Calculated properties

Formula & Symmetry & System & Theory & Remark & Result \\
\hline
BaSr$_{3}$Pb$_{4}$Bi$_{4}$S$_{2}$ & Amm2, orthorhombic & using the BaSr$_{3}$Ca$_{4}$Bi$_{4}$S$_{2}$ cell parameters & r2SCAN meta-GGA & doubtful: the gap is so narrow that the bands may be crossed or inverted & calculated smallest valence-to-conduction band gap at the same k-point 0.051 eV \\
Au$_{2}$HgSiS$_{2}$Se$_{2}$ & Fmm2, orthorhombic & - & HSE06 hybrid DFT & - & calculated smallest valence-to-conduction band gap at the same k-point 0.450 eV; directional harmonic mean hole mass ⟨1/m$_{h}$*⟩⁻¹ 0.172 m_0 \\
Ga$_{2}$Al$_{3}$InN$_{6}$ & P1, triclinic & - & HSE06 hybrid DFT & - & calculated smallest valence-to-conduction band gap at the same k-point 3.441 eV; optical transition energy (median) 8.786 eV \\
In$_{3}$BN$_{4}$ & Imm2, orthorhombic & - & r2SCAN meta-GGA & - & calculated smallest valence-to-conduction band gap at the same k-point 0.166 eV \\